Calculated properties

1. Hg4Zn4SeSTe6 in P1: r²SCAN50 (remark: doubtful: it includes the strain energy of another functional's geometry) formation energy referenced to the Cm phases of Hg2Zn2STe3 and Hg2Zn2SeTe3 0.146 meV per atom